| Crystal | Symmetry | System | Functional | Remark | Isotropic ¹¹⁹Sn hyperfine coupling constant A_iso [MHz] | ¹¹⁹Sn dipolar hyperfine coupling T (A∥ = a_iso + 2T) [MHz] |
|---|---|---|---|---|---|---|
| rutile SnO2 | P42/mnm | Au on Sn's site, charge 0, spin 1/2, about C2h symmetry, nucleus: Sn with 6 O at 2.02 to 2.07 Å, 3.75 Å from the atom with the most spin, mean of 2 alike | PBEsol on HSE06 geometries | the isotropic part lacks core polarization | -54.8 | -6.58 |